We ran transition-state theory on rev-vdW-DF2//r²SCAN+rVV10 on the reaction GaCl3 → GaCl2* + Cl* at a full inhibitor layer of aniline (bound by aniline → C6H6N* + ½ H2; 4.5 per nm²), less one molecule per cell, on bare TiN(100) surface (1.78 nm² surface unit cell, gas-phase pressure of 10 Pa) (remark: not checked against measurements; from a constrained structure, not a true saddle; no saddle was found; with estimated vibrations) and found that its log10 of the probability of reaction per gas-surface collision at 250 °C is 0.0.